Computed values

With HSE06 with spin–orbit coupling, we obtain for hole carriers in Zn2Ti3O8 (space group C2/m, monoclinic) a Seebeck coefficient at 900 K (doping 1e+18 per cm³) of 807 μV/K, a Seebeck coefficient at 900 K (doping 1e+19 per cm³) of 609 μV/K, a Seebeck coefficient at 900 K (doping 1e+20 per cm³) of 411 μV/K and a Seebeck coefficient at 900 K (doping 1e+21 per cm³) of 214 μV/K. With r2SCAN with spin–orbit coupling, we obtain for hole carriers in Ba6OSe3S2 (space group C2/m, monoclinic) a Seebeck coefficient at 900 K (doping 1e+18 per cm³) of 749 μV/K, a Seebeck coefficient at 900 K (doping 1e+19 per cm³) of 551 μV/K, a Seebeck coefficient at 900 K (doping 1e+20 per cm³) of 356 μV/K and a Seebeck coefficient at 900 K (doping 1e+21 per cm³) of 178 μV/K.